* amorphous In-Ga-Zn oxide (In:Ga:Zn = 3:1:2), O atom (of a hydroxyl; neighbours In at 2.32 Å (which has 6 O), In at 2.34 Å (6 O), In at 2.36 Å (6 O); H at 0.972 Å; 0.97 Å from the defect) at interstitial H (charge +1; as a hydroxyl; nearest metals In at 2.6 Å, In at 2.6 Å, In at 2.7 Å, In at 3.1 Å and In at 3.3 Å), 1 eV broadening, energy scale calibrated to ZnO's measured peak: r2SCAN with a full core hole (remark: such values missed their lab check; a learned potential made the glass) E_onset (O K-edge, σ = 0.25 Mb) 533.08 eV, O K-edge XAS intensity-weighted average energy (IWAE, 528–548 eV) 538.62 eV, 1st peak energy in O K-XANES (of 3 peaks) 535.1 eV, energy position of oxygen K-edge XANES peak 2 of 3 538.5 eV, photon energy at the 3rd of 3 O K-edge absorption maxima 540.6 eV
* amorphous ternary oxide containing indium and zinc in a mole ratio of 1 to 3, O atom (neighbours Zn at 1.95 Å (which has 4 O), Zn at 2.00 Å (4 O), Zn at 2.02 Å (4 O), Zn at 2.12 Å (3 O); 3.7 Å from the defect) at an O vacancy (charge 0; the missing O was bonded to 2 In and 2 Zn; nearest metals In at 1.4 Å, Zn at 2.1 Å, In at 2.7 Å, Zn at 3.2 Å and Zn at 3.3 Å), spectrum broadened by 1 eV, photon energies calibrated using the experimental ZnO peak: r2SCAN with half a core hole (remark: such values missed their lab check; a learned potential made the glass; includes a lasting rearrangement of the glass) E_onset (O K-edge, σ = 0.25 Mb) 531.55 eV, O K-edge XAS intensity-weighted average energy (IWAE, 528–548 eV) 538.33 eV, 1st peak energy in O K-XANES (of 2 peaks) 535.2 eV, energy position of oxygen K-edge XANES peak 2 of 2 536.8 eV
* amorphous In-Ga-Zn-O (In:Ga:Zn = 1:1:2), O atom (neighbours Ga at 1.80 Å (which has 4 O), Ga at 2.06 Å (6 O), In at 2.11 Å (5 O); 3.51 Å from the defect) at an O vacancy (charge 0; the missing O was bonded to 1 In, 1 Ga and 2 Zn; nearest metals Zn at 1.6 Å, Zn at 1.7 Å, In at 2.1 Å, Ga at 2.9 Å and Ga at 3.7 Å), spectrum broadened by 1 eV, photon energies calibrated using the experimental ZnO peak: r2SCAN with half a core hole (remark: such values missed their lab check; a learned potential made the glass; includes a lasting rearrangement of the glass) E_onset (O K-edge, σ = 0.25 Mb) 531.82 eV, O K-edge XAS intensity-weighted average energy (IWAE, 528–548 eV) 538.99 eV, 1st peak energy in O K-XANES (of 3 peaks) 535.7 eV, energy position of oxygen K-edge XANES peak 2 of 3 539.9 eV, photon energy at the 3rd of 3 O K-edge absorption maxima 546.4 eV
* low-density non-crystalline InGaZnO4 (mass density 5.53 g/cm³), hydroxyl's O at interstitial H (charge +1): r2SCAN with half a core hole (remark: such values missed their lab check; a learned potential made the glass; some sites aren't minima in HSE06; some sites include a lasting rearrangement of the glass) O K-edge XAS leading-edge position at a cross section of 0.25 Mb, averaged across 16 absorbing sites, with 1 eV broadening and energies calibrated to the measured ZnO peak 533.79 eV, onset energy E_onset of the O K absorption edge at 0.25 Mb (smallest of 16 site values, 1 eV broadening, calibrated against the measured ZnO peak) 532.70 eV, highest O K-edge XAS onset energy among 16 sites (at a cross section of 0.25 Mb, broadened by 1 eV, aligned to the experimental ZnO peak) 534.97 eV, site-to-site variation in the oxygen K-edge onset (1σ, 16 sites) 0.70 eV, O K-edge XAS centroid (528–548 eV, 1 eV broadening, calibrated to the measured ZnO peak, averaged over 16 sites) 540.22 eV, O K-edge absorption centroid (528–548 eV, 1 eV broadening, calibrated to the measured ZnO peak, minimum over 16 sites) 539.79 eV